DFT results

According to HSE06+D3, ScSbSe2S (space group No. 6) has an energy of mixing from ScSbSe3 and ScSbS3 in the P21/m structure of 6.325 meV/atom.